Task: estimate the r2SCAN+U result for clinopyroxene MnSrGe2O6.
Answer: 46 component of the elastic stiffness tensor in Voigt notation -1.3 GPa

Task: estimate the r2SCAN + SOC result for SrMnP2O8 in C2/m, monoclinic.
Answer: magnetic anisotropy constant K 0.048 MJ/m³ and magnetocrystalline energy 0.044 meV per magnetic atom

Q: What does r2SCAN meta-GGA give for RhCaTeO6 in P-31c, trigonal?
A: The shear modulus is 55.2 GPa, the modulus of elasticity in tension is 142 GPa, the Poisson's ratio ν is 0.29, the density is 5.22 g/cc, the bulk modulus of elasticity is 100 GPa and the Ranganathan–Ostoja-Starzewski anisotropy index is 0.75.

Q: What does r2SCAN meta-GGA give for Ta5Mo4Cr in P4/mmm?
A: The 11 component of the elastic stiffness tensor in Voigt notation is 375 GPa, the 12 component of the elastic stiffness tensor in Voigt notation is 141 GPa, the 13 component of the elastic stiffness tensor in Voigt notation is 151 GPa, the 33 component of the elastic stiffness tensor in Voigt notation is 372 GPa, the 44 component of the elastic stiffness tensor in Voigt notation is 57.9 GPa and the 66 component of the elastic stiffness tensor in Voigt notation is 63.3 GPa.